- amorphous indium gallium zinc oxide with an atomic ratio of In:Ga:Zn = 4:1:1, O atom (of a hydroxyl; neighbours In at 2.13 Å (which has 5 O), In at 2.37 Å (5 O), In at 2.45 Å (6 O); H at 0.980 Å; 0.98 Å from the defect) at interstitial H (charge -1; as a hydroxyl; nearest metals In at 2.4 Å, Zn at 2.5 Å, In at 2.5 Å, In at 2.8 Å and In at 2.9 Å): LAK on r2SCAN geometries (remark: such values missed their lab check; a learned potential made the glass; metals trap two of the electrons, and in HSE06 such forms are almost never as stable as charge +1; includes a lasting rearrangement of the glass) quadrupole coupling C_Q of ¹⁷O -5.71 MHz, field-gradient asymmetry η 0.55
- Mo(CO)6 on an otherwise clean Cu(111) surface, adsorbed as the whole molecule, 1.14 per square nanometre: r2SCAN+rVV10 (remark: at best metastable, as a reacted form is lower in r2SCAN+rVV10) net Bader charge on the adsorbate -0.08 e, work function change on adsorption -0.32 eV
- monoclinic hafnium(IV) oxide (P21/c, #14), interstitial tantalum (Ta_{i}), charge 0, spin 1/2, about C1 symmetry, nucleus: Hf with 7 O at 2.07 to 2.30 Å and 1 Ta at 2.60 Å, 2.6 Å from the atom with the most spin: r2SCAN on HSE06 geometries (remark: hardly checked against measurements for such a metal; the orbital term is left out, and may be large; the isotropic part lacks core polarization) isotropic ¹⁷⁷Hf hyperfine coupling a -6.22 MHz, axial ¹⁷⁷Hf hyperfine coupling b (A∥ = a + 2b) 3.28 MHz
- diamond cubic Si (Fd-3m), Te on Si's site next to a vacancy of Si, charge -1, spin 1/2, about Cs symmetry: PBEsol on HSE06 geometries net spin on all the Si atoms 0.98 electrons, net spin on all the Te atoms 0.02 electrons
- CF4 on Rh(211): rev-vdW-DF2 (remark: this method missed its lab check) adsorption energy (negative if bound) -0.18 eV, formation energy (against HF(g), CH4(g) and H2(g)) 2.33 eV
- reaction Ru(MeCp)2* + O* → Ru(MeCp)* + cyclo[C(CH3)(O)CHCHCHCH]* on Ru(0001): rev-vdW-DF2 (remark: this method puts whole depositions too far uphill) reaction energy (each species adsorbed separately) -0.83 eV
- reaction Ru(Me-amd)2(CO)* → Ru(Me-amd)2* + CO* on Ru/Si-terminated CsCl-type RuSi(110), Me-amd: N,N'-dimethylacetamidinate: optB88-vdW//rev-vdW-DF2 (remark: the same calculation in rev-vdW-DF2 missed its lab check) activation barrier from the adsorbed reactant 1.23 eV
- oxygen at the coincidence interface of iridium (111) with silicon-terminated 3C-SiC(111), solute coverage 1 atom per 0.77 nm², 4:3 coincidence cell, 30° rotation, SiC strained 1.9% and 1.9%: PBEsol (remark: the same calculation in r2SCAN missed its lab check; an idealized interface, with no sites tried inside the SiC; the conductor would break within itself first) Rice-Wang change in the work of separation per solute atom (negative if embrittling) (solute on the Ir fracture surface) -1.52 eV
- pristine surface of amorphous Al2O3, Cl atom (bonded to Al of the surface) of reacted TiCl4 (split into Cl3Ti (on Al and O) and Cl (on Al)), areal coverage of 0.90 per square nanometer: HSE06 ΔSCF on r2SCAN+rVV10 geometries (remark: not checked against measurements; one small patch, and a learned potential made the glass; other products may be lower) core-level Cl 2p3/2 binding-energy shift (relative to Cl bonded to Ti in gaseous TiCl4) -1.83 eV
- a-In-Ga-O (cation ratio In:Ga = 3:1), O atom (of a hydroxyl; neighbours In at 2.22 Å (which has 6 O), In at 2.26 Å (6 O), In at 2.60 Å (7 O); H at 0.975 Å; 0.97 Å from the defect) at interstitial H (charge +1; as a hydroxyl; nearest metals In at 2.6 Å, In at 2.7 Å, In at 2.8 Å, Ga at 2.9 Å and In at 3.5 Å), broadening width 1 eV, energies corrected to reproduce the experimental peak in ZnO: r2SCAN with a full core hole (remark: such values missed their lab check; a learned potential made the glass) onset of the O K-edge absorption (where the cross-section reaches 0.25 Mb) 533.51 eV, centroid of the O K-edge absorption (over 528 to 548 eV) 538.91 eV, peak energy of the O K-edge absorption (1st of 2 peaks) 535.7 eV, peak energy of the O K-edge absorption (2nd of 2 peaks) 538.5 eV
- N substitutional at the Si site of freestanding single-layer MoSi2N4: dielectric-dependent range-separated hybrid r2SCAN (remark: such values missed their lab check) transition level above valence band (+1/0) -0.23 eV, transition level below conduction band (+1/0) 3.08 eV, transition level relative to the vacuum level (+1/0) -6.26 eV, transition level above valence band (0/-1) 1.41 eV, transition level below conduction band (0/-1) 1.44 eV, transition level relative to the vacuum level (0/-1) -4.61 eV
- subsurface interstitial N under the Ni/Si-terminated NiSi(111) surface, axes b < a < c, 1.3 N atoms/nm², most stable site up to 2.15 Å deep: r2SCAN+rVV10 on rescaled rev-vdW-DF2 geometries (remark: the same calculation in rev-vdW-DF2 missed its lab check on pure metals) absorption energy (N taken from gaseous NH3 minus 3/2 H2, negative if exothermic) 1.91 eV, energy relative to N on the surface 1.76 eV
- amorphous Ta2O5 with 4.7×10¹⁴ OH/cm², reaction C2H5O* → C2H4 + O* + H* at a full inhibitor layer of ethanol (bound by EtOH + OH* → C2H5O* + H2O; 4.7 per nm²), lateral cell area: 1.27 nm²: transition-state theory on HSE06-D3(BJ)//r2SCAN+rVV10 (remark: r2SCAN+rVV10 missed its lab check on layers' densities and losses; one patch of a glass that a learned potential made; the slab has a lower form) Arrhenius activation energy of the forward reaction (250 °C) 2.09 eV, log10 of the rate constant of the forward reaction in s⁻¹ (250 °C) -7.4, log10 of the reverse rate constant in s⁻¹ (250 °C) 4.8, Arrhenius activation energy of desorption of the gaseous product (250 °C) 0.31 eV, log10 of the rate constant of desorption of the gaseous product in s⁻¹ (250 °C) 11.9
- α-quartz SiO2(0001) with a geminal silanol density of 9.7 nm⁻², etch step (*O)SiF3 + COF2(g) → *OCOF + SiF4(g) (COF2 breaking the last Si-O back bond; once the site has reacted with 1 HF), periodic slab with a lateral area of 1.44 nm²: HSE06-D3(BJ)//r2SCAN+rVV10 with a ωB97M-V cluster correction (remark: not checked against measurements; includes a rearrangement after desorption) desorption energy of the gaseous product -0.25 eV
- aqueous-phase scission of the silicon–oxygen bond in Si(OH)3-OSiH3 (a molecular model for SiO2) by NH3, with 3 extra explicit water molecules and 1 M etchant, via an associative route: ωB97M-V/SMD//B3LYP-D4 (remark: this method missed its lab check; the change with temperature is unreliable) Gibbs energy barrier at 80 °C (largest rise from the reactants or any minimum reached first) 127.2 kJ/mol, log10 of the Eyring rate per bond in s⁻¹ (80 °C, 1 mol/L of etchant) -6.0
- wurtzite AlN with Gd on 8.33% of the cation sites, (0001) film at -1% biaxial strain, one quasi-random Al44Gd4N48 cell: LDA (remark: not checked against measurements) lattice constant a 3.120 Å, lattice constant c 5.036 Å
- Si(001)-(2×1)-H surface, one Ge atom located just below the surface reaction site, reaction BH3(g) + H* → BH2* + H2(g) (exchange with a surface group; the two bonds swap partners) at a surface Si atom, 2.36 nm² slab cell: HSE06-D3(BJ)//r2SCAN+rVV10 (remark: not checked against measurements; other bonds change too) reaction energy (from the separated reactants to the separated products) -0.17 eV
- surface decomposition of CH3CH2CH2* to CH3CHCH2* + H* on the Si termination of NbSi2(10-12): rev-vdW-DF2 C-H distance in the transition state (breaking bond) 1.79 Å, magnitude of the transition state's imaginary frequency (rigid slab) 755 cm-1, net Bader charge on the adsorbate in the transition state -0.68 e, zero-point correction to the forward barrier -0.19 eV
- amorphous indium gallium zinc oxide with an atomic ratio of In:Ga:Zn = 1:2:1, Ga atom (bonded to 4 O; 3.46 Å from the defect) at interstitial H (charge -1; as H on metal; nearest metals Zn at 1.7 Å, Ga at 1.9 Å, Zn at 2.6 Å, Ga at 2.9 Å and In at 3.0 Å): HSE06 on r2SCAN geometries (remark: such values missed their lab check; a learned potential made the glass; usually not the lowest form at this charge; includes a lasting rearrangement of the glass; the sign means little, as η is near 1) quadrupole coupling C_Q of ⁷¹Ga -14.7 MHz
- gas-phase ligand exchange Ir(acac)(CO)2 + Al(CH3)3 → Ir(CH3)(CO)2 + Al(acac)(CH3)2, acac: acetylacetonate: PBE0-D3(BJ)//ωB97X-D3(BJ) (remark: not checked against measurements) activation enthalpy at 298 K (from separated reactants, singlet path) -8.4 kJ/mol
- 2H⁺/2e⁻ reduction of [PtCl3(OH)2(H2O)]⁻ to [PtCl3(H2O)]⁻ and 2 H2O in water: ωB97M-V/SMD//B3LYP-D4 with 12 explicit outer waters (remark: the method's mean absolute error on like measurements is 0.19 V; a species may have a lower form) standard reduction potential vs SHE 1.20 V
- Ti (titanium) (P63/mmc, #194), substitutional Sn solute on the Ti site at the (0001) deformation fault (I2): RPBE on r2SCAN geometries (remark: not checked against measurements) segregation energy (on the site nearest the fault plane, negative if bound) -0.377 eV
- amorphous In-Zn oxide (In:Zn = 1:1), O atom (bonded to 4 In; 3.85 Å from the defect) at interstitial H (charge -1; as H on metal; nearest metals In at 1.7 Å, In at 1.9 Å, In at 2.7 Å, In at 2.8 Å and In at 3.4 Å): HSE06 on r2SCAN geometries (remark: such values missed their lab check; a learned potential made the glass; usually not the lowest form at this charge) quadrupole coupling C_Q of ¹⁷O -1.62 MHz
- R-stacked bilayer MoSe2 sliding from the AbA BcB to the AbA CaC configuration, biaxial strain of -4%, stacking sequence read from the bottom up, capital letters denote anions: LDA (remark: not checked against measurements) lattice constant (fixed at the lone layer's with this strain) 3.114 Å, change in the electrostatic potential step (vacuum above minus below) 94.1 mV, switchable 2D polarization (half the magnitude of the change in the vertical dipole per area) 0.416 pC/m, sliding barrier 15.90 meV per unit cell, sliding barrier per area 1.892 meV/Å², peak interlayer shear stress 537 MPa
- pair of neutral Pb and Bi atoms in vacuum, lowest potential curve found, separated-atom asymptote set to zero: scalar-relativistic PBE0 (remark: not checked against measurements) interaction energy (0.45 Å apart) 8678.1 eV, interaction energy (0.5 Å apart) 6109.6 eV, interaction energy (0.6 Å apart) 3299.0 eV, interaction energy (0.7 Å apart) 1914.3 eV, interaction energy (0.8 Å apart) 1153.3 eV, interaction energy (0.9 Å apart) 718.0 eV
- α-quartz GeO2 (P3121), interstitial F, in the lowest form on its migration path: HSE06 (remark: a rival form or path lies close; not checked against measurements) relaxation volume (charge -1, Fermi level at the valence band top) 14.6 Å³, relaxation volume (charge -1, Fermi level at the conduction band bottom) 5.6 Å³
- gaseous HfCl2I⁺, cation of: dichloroiodohafnium: ωB97M-V//ωB97X-D3(BJ) ground-state spin multiplicity 1
- surface reaction AlH(N(CH3)3)(ads) → Al(N(CH3)3)(ads) + H(ads) on IrAl(110) with Al/Ir termination: harmonic transition-state theory on rev-vdW-DF2 (remark: this method missed its lab check on barriers) log10 of the backward rate constant in s⁻¹ (300 °C, per site at unit coverages) 9.6
- SiMe3Cl adsorbed on bare β-Mo2N(001), adsorbed as the whole molecule, 0.69 per square nanometre: rev-vdW-DF2 (remark: the same calculation in r2SCAN+rVV10 missed its lab check; the surface is metastable, as it has a lower form; at best metastable, as a reacted form is lower in r2SCAN+rVV10) adsorption energy (negative if bound) -0.77 eV
- Ir(CO)2(NO)⁻ formation through loss of neutral CO in DEA to gaseous Ir(CO)3(NO): B2GP-PLYP-D3(BJ)//ωB97X-D3(BJ) (remark: not checked against measurements; spin-contaminated) thermochemical threshold energy at 0 K -0.22 eV
- reaction Al(iPr-amd)(CH3)2* → Al(CH3)2* + iPr-amd* on Al-terminated θ-CuAl2(001), iPr-amd: N,N'-diisopropylacetamidinate: r2SCAN+rVV10//rev-vdW-DF2 (remark: this method puts whole depositions too far uphill) reaction energy (each species adsorbed separately) -0.11 eV
- fluorinated β-Ga2O3(010), with 11.6 F per nm², ligand transfer F* + Al(C2H5)3 → C2H5* + AlF(C2H5)2, which hands C2H5 to a top Ga atom (originally bonded to 3 F and 2 O), 1.37 nm² cell: rev-vdW-DF2//r2SCAN+rVV10 (remark: r2SCAN+rVV10 missed its lab check on barriers; a ligand has nearly transferred in the adsorbed state; the saddle may be that of another motion; the surface is metastable, as it has a lower form) activation barrier (from the adsorbed state) 0.17 eV